Calculated properties

GGA-PBEsol gives Ti2Mn3Al (P63/mmc) a rigidity modulus of 83 GPa and a Young's modulus of 219 GPa. r2SCAN meta-GGA gives Be₆AsP₃ (No. 164) a rigidity modulus of 68 GPa and a Young's modulus of 163 GPa. r2SCAN meta-GGA predicts that RhSr₂O₅ (No. 14) has a rigidity modulus of 48 GPa and a Young's modulus of 123 GPa. r2SCAN meta-GGA gives HfSc₃H₈ (No. 221) a rigidity modulus of 73 GPa and a Young's modulus of 179 GPa.